Computed values

| Compound | System | Functional | Remark | Ea relative to separately adsorbed reactants [eV] |
|---|---|---|---|---|
| reaction Ru(CH2CHCHCH2)(PhEt)* + O* → Ru(CH2CHCHCH)(PhEt)* + OH* on Ru(0001) precovered with 7.5 O per nm² | 1.59 nm² cell, PhEt: ethylbenzene | RPBE//rev-vdW-DF2 | an adsorbate's ring lies on the surface, and has nearly left its metal; an adsorbed state may be short-lived; the barrier may be far too high, as the path may not begin at the reactant's lowest pose | 2.12 |
| reaction Ru(acac)2(CO)2* + H* → Ru(acac)(CO)2* + Hacac* on Al-terminated RuAl(100) | Hacac: acetylacetone (enol), acac: acetylacetonate | rev-vdW-DF2 | this method missed its lab check; the barrier may be too low, as DFT didn't follow the whole path; the barrier may be far too high, as the path may not begin at the reactant's lowest pose; only an estimate, as no saddle converged | 1.66 |